First-principles data

Formula & Space group & Case & Functional & Remark & Result \\
\hline
simple cubic Si & - & - & WC & doubtful & mean Fermi velocity 13.03 10⁵ m/s \\
ZnSe & P63mc, hexagonal & -0.8% uniaxial strain along [11-20] & DFT-PBEsol & - & energy relative to the unstrained cell 0.370 meV/atom; uniaxial stress, positive in tension -0.658 GPa \\
Zn3HgSe4 & I-42m, tetragonal & - & PET-MAD-S 1.6 (machine-learned potential) & - & shear modulus (Hill average) 24.83 GPa; Young's modulus (Hill average) 65.06 GPa; elastic constant C11 78.23 GPa; elastic constant C12 46.60 GPa; elastic constant C13 46.70 GPa; elastic constant C33 77.39 GPa \\
KPF6 & R-3, rhombohedral & +3.6% shear strain between [0001] and [11-20] & G0W0+BSE & - & binding energy of the lowest direct exciton 3.043 eV; energy of the lowest bright exciton 10.76 eV; refractive index at 589 nm with excitons 1.379 \\
VZrSi2O7 & C2, monoclinic & spins ferromagnetic & mBEEF & - & electron effective mass 2.44 electron masses \\
Sr2SiGeH12 & R-3m, rhombohedral & -1.2% biaxial strain in the (0001) plane & SOGGA & doubtful & hole mass (harmonic mean over directions) 0.607 m_e \\
Pd5Ni & C2/m, monoclinic & - & EAM (force field) & without LO-TO splitting & highest zone-center phonon 225 cm⁻¹ \\
ZnCa4O5 & I4, tetragonal & - & DFT-HSE06 & - & computed smallest direct gap 4.853 eV \\